Computed values

formula  symmetry  method  result
Zn3B7O13F  R3c  r2SCAN with spin–orbit coupling  hole-band spin splitting 0.00 meV; spin-orbit-induced spin splitting in the conduction band 0.00 meV
LaZnInS3  Pnma  r2SCAN with spin–orbit coupling  hole-band spin splitting 0.00 meV; linear spin-splitting coefficient for holes 0.00 eV Å; spin-orbit-induced spin splitting in the conduction band 0.00 meV; spin-splitting strength α in the conduction band 0.00 eV Å
Tl2BaTiF8  P2/m  r2SCAN with spin–orbit coupling  hole-band spin splitting 0.00 meV; linear spin-splitting coefficient for holes 0.00 eV Å; spin-orbit-induced spin splitting in the conduction band 0.00 meV; spin-splitting strength α in the conduction band 0.00 eV Å
barium metavanadate (BaV2O6)  C222  r2SCAN with spin–orbit coupling  hole-band spin splitting 0.00 meV; spin-orbit-induced spin splitting in the conduction band 0.00 meV
Hf2ON2  P1  r2SCAN with spin–orbit coupling  hole-band spin splitting 12 meV; spin-orbit-induced spin splitting in the conduction band 20 meV
Cs2PdPt3O6  R-3m  r2SCAN with spin–orbit coupling  hole-band spin splitting 0.00 meV; linear spin-splitting coefficient for holes 0.00 eV Å; spin-orbit-induced spin splitting in the conduction band 0.00 meV; spin-splitting strength α in the conduction band 0.00 eV Å
NaBi(SeO4)2  C2/m  r2SCAN with spin–orbit coupling  hole-band spin splitting 0.00 meV; linear spin-splitting coefficient for holes 0.00 eV Å; spin-orbit-induced spin splitting in the conduction band 0.00 meV; spin-splitting strength α in the conduction band 0.00 eV Å
Tl2Ti2O7  C2/m  r2SCAN with spin–orbit coupling  hole-band spin splitting 0.00 meV; linear spin-splitting coefficient for holes 0.00 eV Å; spin-orbit-induced spin splitting in the conduction band 0.00 meV; spin-splitting strength α in the conduction band 0.00 eV Å
Ag2Mg3F8  C2/m  r2SCAN with spin–orbit coupling  hole-band spin splitting 0.00 meV; linear spin-splitting coefficient for holes 0.00 eV Å; spin-orbit-induced spin splitting in the conduction band 0.00 meV; spin-splitting strength α in the conduction band 0.00 eV Å
La2YScS6  P21/c  r2SCAN with spin–orbit coupling  hole-band spin splitting 0.00 meV; linear spin-splitting coefficient for holes 0.00 eV Å; spin-orbit-induced spin splitting in the conduction band 0.00 meV; spin-splitting strength α in the conduction band 0.00 eV Å
SrAgAlF6  P-31c  r2SCAN with spin–orbit coupling  hole-band spin splitting 0.00 meV; linear spin-splitting coefficient for holes 0.00 eV Å; spin-orbit-induced spin splitting in the conduction band 0.00 meV; spin-splitting strength α in the conduction band 0.00 eV Å
C2H3CuO2  P21/m  r2SCAN with spin–orbit coupling  hole-band spin splitting 0.00 meV; linear spin-splitting coefficient for holes 0.00 eV Å; spin-orbit-induced spin splitting in the conduction band 0.00 meV; spin-splitting strength α in the conduction band 0.00 eV Å
ordered Ba0.5Sr0.5AgP  P-3m1  r2SCAN with spin–orbit coupling  hole-band spin splitting 0.00 meV; linear spin-splitting coefficient for holes 0.00 eV Å; spin-orbit-induced spin splitting in the conduction band 0.00 meV; spin-splitting strength α in the conduction band 0.00 eV Å
C10H20N2O8  Pc  r2SCAN with spin–orbit coupling  hole-band spin splitting 0.00 meV; spin-orbit-induced spin splitting in the conduction band 0.00 meV
hexagonal tripotassium bismuthide  P63/mmc  r2SCAN with spin–orbit coupling  hole-band spin splitting 0.00 meV; linear spin-splitting coefficient for holes 0.00 eV Å; spin-orbit-induced spin splitting in the conduction band 0.00 meV; spin-splitting strength α in the conduction band 0.00 eV Å
KScGeSe3  P21/m  r2SCAN with spin–orbit coupling  hole-band spin splitting 0.00 meV; linear spin-splitting coefficient for holes 0.00 eV Å; spin-orbit-induced spin splitting in the conduction band 0.00 meV; spin-splitting strength α in the conduction band 0.00 eV Å
C14H10AgN5O3S2  P2/c  r2SCAN with spin–orbit coupling  hole-band spin splitting 0.00 meV; linear spin-splitting coefficient for holes 0.00 eV Å; spin-orbit-induced spin splitting in the conduction band 0.00 meV; spin-splitting strength α in the conduction band 0.00 eV Å
ordered Mg0.75Cd0.25O  Pmmm  r2SCAN with spin–orbit coupling  hole-band spin splitting 0.00 meV; linear spin-splitting coefficient for holes 0.00 eV Å; spin-orbit-induced spin splitting in the conduction band 0.00 meV; spin-splitting strength α in the conduction band 0.00 eV Å
SrSn2Br6·5H2O  C2/c  r2SCAN with spin–orbit coupling  hole-band spin splitting 0.00 meV; linear spin-splitting coefficient for holes 0.00 eV Å; spin-orbit-induced spin splitting in the conduction band 0.00 meV; spin-splitting strength α in the conduction band 0.00 eV Å
Sr3CrN4  Pnma  r2SCAN with spin–orbit coupling  hole-band spin splitting 0.00 meV; linear spin-splitting coefficient for holes 0.00 eV Å; spin-orbit-induced spin splitting in the conduction band 0.00 meV; spin-splitting strength α in the conduction band 0.00 eV Å
Li5TcN4  Pmmn  r2SCAN with spin–orbit coupling  hole-band spin splitting 0.00 meV; linear spin-splitting coefficient for holes 0.00 eV Å; spin-orbit-induced spin splitting in the conduction band 0.00 meV; spin-splitting strength α in the conduction band 0.00 eV Å
La3GaO6  Cmc21  r2SCAN with spin–orbit coupling  hole-band spin splitting 15 meV; linear spin-splitting coefficient for holes 0.10 eV Å; spin-orbit-induced spin splitting in the conduction band 0.00 meV
β-mercury(I) molybdate  -  r2SCAN with spin–orbit coupling  hole-band spin splitting 0.00 meV; linear spin-splitting coefficient for holes 0.00 eV Å; spin-orbit-induced spin splitting in the conduction band 0.00 meV; spin-splitting strength α in the conduction band 0.00 eV Å
YWN3  C2/m  r2SCAN with spin–orbit coupling  hole-band spin splitting 0.00 meV; linear spin-splitting coefficient for holes 0.00 eV Å; spin-orbit-induced spin splitting in the conduction band 0.00 meV; spin-splitting strength α in the conduction band 0.00 eV Å